First-principles data

According to HSE06, the (001) ScAu2Si surface [Cmcm] (13.9 Å thick) has a calculated band-gap energy of 0.00 eV.
According to HSE06, the (110) Ti2V2GaS8 surface [Imm2] (4.8 Å thick) has a calculated band-gap energy of 1.39 eV.
At the WC level, the (001) SrLaAu3 surface [Cmcm] (9.1 Å thick) shows a calculated band-gap energy of 0.00 eV.
According to HSE06, the (100) surface of SrCrMn2F8 [Cmmm] (7.0 Å film) (remark: not the ground state) has a calculated band-gap energy of 2.41 eV.
At the HSE06 level, the (010) surface of Y3GeTe2 [C2/m] (6.3 Å film) shows a calculated band-gap energy of 0.00 eV.
According to HSE06, the (010) Rb3Li2I5 surface [Immm] (9.1 Å thick) has a calculated band-gap energy of 4.12 eV.
At the MVS level, the (100) AlB2P2As surface [I-4m2] (6.9 Å thick) shows a calculated band-gap energy of 0.00 eV.
Measurements on Mo0.8W0.2S2 (alloy) find an optical gap of 1.82 eV (band-gap emission energy, mechanically exfoliated monolayer, photoluminescence). According to HSE12, a sheet of WMo4S10 [Cm] (2 layers) has a calculated band-gap energy of 1.86 eV.